DFT results

1. FrAu2CuSe2 [C2/m], +1% uniaxial strain along [010]: r2SCAN largest Fr–ligand distance in the first coordination shell 4.627 angstrom